Task: estimate the vdW-DF-cx result for Ta substituting for W (Ta$_\text{W}$) (site 2 of 4) in intermetallic W$_{4}$Re$_{3}$ (I4mm) (5% Ta).
Answer: density of electronic states g(E) within roughly 0.4 eV on either side of the Fermi level 0.716 states/eV per atom

Task: estimate the r²SCAN+rVV10 result for intermetallic Fe$_{3}$CoPtNi (P3m1).
Answer: density of electronic states g(E) within roughly 0.4 eV on either side of the Fermi level 0.649 states/eV per atom, degree of spin polarisation around E$_{F}$ -59.53 % and largest local magnetic moment (spin contribution) 2.930 μB

Task: estimate the PBEsol result for a neutral O interstitial (O$_\text{i}$) in AsB$_{6}$Ga (C2) (32-atom cell) (remark: doubtful: the average over energy may be far from the value at the Fermi level itself, and can even change the other way).
Answer: density of electronic states g(E) within roughly 0.4 eV on either side of the Fermi level 0.076 states/eV per atom

Task: estimate the PBE result for Al (Fm-3m).
Answer: density of electronic states g(E) within roughly 0.4 eV on either side of the Fermi level 0.404 states/eV per atom, Hill-averaged shear modulus G$_{H}$ 32.38 GPa, Hill-averaged Young's modulus 85.28 GPa, second-order elastic constant C$_{11}$ 118.6 GPa, second-order elastic constant C$_{12}$ 57.03 GPa and second-order elastic constant C$_{44}$ 33.48 GPa
Experimentally, Al (Fm-3m) has a shear modulus of 25 GPa (approximate), a Young's modulus of 69 GPa (bulk), a C11 of 106.8 GPa (single crystal, 298 K, adiabatic), a C12 of 60.7 GPa (300 K) and a C44 of 28.53 GPa (single crystal, 298 K).

Task: estimate the r2SCAN result for the scandium rhodium boride ScRh$_{3}$B (Pm-3m).
Answer: density of electronic states g(E) within roughly 0.4 eV on either side of the Fermi level 0.504 states/eV per atom

Q: What does r2SCAN give for tetragonal C$_{2}$La (I4/mmm)?
A: The density of electronic states g(E) within roughly 0.4 eV on either side of the Fermi level is 0.306 states/eV per atom.

Q: What does LDA give for a neutral Al vacancy in Co2AlPb2 (P-3m1) (30-atom cell)?
A: The density of electronic states g(E) within roughly 0.4 eV on either side of the Fermi level is 0.977 states/eV per atom and the degree of spin polarisation around E$_{F}$ is -13.22 %.

Task: estimate the LDA result for Cd substituting for Pd (Cd$_\text{Pd}$) (next to 2 Pd, 2 Pt and 6 Si) in iridium platinum palladium silicide IrPtPd$_{2}$Si$_{4}$ (Pm) (25% Cd).
Answer: density of electronic states g(E) within roughly 0.4 eV on either side of the Fermi level 0.266 states/eV per atom

Q: What does WC give for Pd substituting for Ni (Pd$_\text{Ni}$) in intermetallic CoPtNi (P3m1) (25% Pd)?
A: The density of electronic states g(E) within roughly 0.4 eV on either side of the Fermi level is 1.122 states/eV per atom, the degree of spin polarisation around E$_{F}$ is -64.91 %, the total magnetic moment per cell is 10.82 μB and the largest local magnetic moment (spin contribution) is 1.845 μB.

Task: estimate the PBEsol result for Ti5VC6 (C2/m).
Answer: density of electronic states g(E) within roughly 0.4 eV on either side of the Fermi level 0.248 states/eV per atom, Hill-averaged shear modulus G$_{H}$ 200.8 GPa, Hill-averaged Young's modulus 485.0 GPa, VRH Poisson's ratio 0.207, polycrystalline longitudinal elastic wave velocity v$_{l}$ 10.25 km s⁻¹ and polycrystalline transverse sound velocity 6.227 km s⁻¹

Task: estimate the r2SCAN result for a neutral Ta monovacancy (V$_\text{Ta}$) in intermetallic TaCoW$_{2}$ (F-43m) (32-atom cell) (remark: not the ground state).
Answer: density of electronic states g(E) within roughly 0.4 eV on either side of the Fermi level 0.606 states/eV per atom, degree of spin polarisation around E$_{F}$ 24.96 %, total magnetic moment per cell 11.26 μB and largest local magnetic moment (spin contribution) 1.602 μB

Task: estimate the LDA result for a neutral C vacancy in Ca2Si3C (R32) (24-atom cell).
Answer: density of electronic states g(E) within roughly 0.4 eV on either side of the Fermi level 0.302 states/eV per atom

Q: What does LDA give for Sb substituting for Ti (Sb$_\text{Ti}$) in MoS$_{3}$TeTi (P3m1) (1 in 4)?
A: The density of electronic states g(E) within roughly 0.4 eV on either side of the Fermi level is 0.421 states/eV per atom, the total magnetic moment per cell is 0.000 μB and the largest local magnetic moment (spin contribution) is 0.000 μB.

Task: estimate the MS2 result for the calcium aluminum silicide CaAl$_{2}$Si$_{2}$ (P-3m1) (under +1% of biaxial strain in the (0001) plane).
Answer: density of electronic states g(E) within roughly 0.4 eV on either side of the Fermi level 0.095 states/eV per atom

Q: What does PBE give for Sn substituting for Si (Sn$_\text{Si}$) in nickel silicide NiSi$_{2}$ (Fm-3m) (1 in 16)?
A: The density of electronic states g(E) within roughly 0.4 eV on either side of the Fermi level is 0.305 states/eV per atom.

Q: What does LDA give for neutral S on the Sn site (S$_\text{Sn}$) in NbS$_{2}$Se$_{2}$Sn (P3m1) (24-atom cell)?
A: The density of electronic states g(E) within roughly 0.4 eV on either side of the Fermi level is 0.350 states/eV per atom.

Q: What does PBEsol give for Cu2Sb (P4/nmm)?
A: The density of electronic states g(E) within roughly 0.4 eV on either side of the Fermi level is 0.282 states/eV per atom.

Q: What does WC give for Br substituting for O (Br$_\text{O}$) (site 3 of 4) in rhenium molybdenum oxide Re$_{2}$MoO$_{9}$ (Cmmm) (1 in 18)?
A: The density of electronic states g(E) within roughly 0.4 eV on either side of the Fermi level is 0.381 states/eV per atom.

Task: estimate the LDA result for As substituting for Ge in GeSi4C (P3m1) (1 in 4).
Answer: density of electronic states g(E) within roughly 0.4 eV on either side of the Fermi level 0.156 states/eV per atom

Task: estimate the r2SCAN result for Nb substituting for Ta (Nb$_\text{Ta}$) (site 2 of 2) in titanium tantalum carbide TiTa$_{3}$C$_{4}$ (Pmmm) (1 in 12).
Answer: density of electronic states g(E) within roughly 0.4 eV on either side of the Fermi level 0.293 states/eV per atom

Q: What does revTPSS give for neutral In on the Li site (In$_\text{Li}$) in indium lithium oxide InLiO (P4/mmm) (24-atom cell)?
A: The density of electronic states g(E) within roughly 0.4 eV on either side of the Fermi level is 0.149 states/eV per atom.

Task: estimate the r2SCAN result for C substituting for P in pyrite-type SiP2 (Pa-3) (1 in 16).
Answer: density of electronic states g(E) within roughly 0.4 eV on either side of the Fermi level 0.151 states/eV per atom

Task: estimate the rSCAN result for a neutral O interstitial (O$_\text{i}$) in tin germanide SnGe (P6$_{3}$mc) (36-atom cell).
Answer: density of electronic states g(E) within roughly 0.4 eV on either side of the Fermi level 0.042 states/eV per atom

Q: What does r2SCAN give for a neutral Pt monovacancy (V$_\text{Pt}$) (site 2 of 2) in GeNi$_{2}$Pt$_{2}$Si$_{3}$ (Pm) (32-atom cell)?
A: The density of electronic states g(E) within roughly 0.4 eV on either side of the Fermi level is 0.262 states/eV per atom.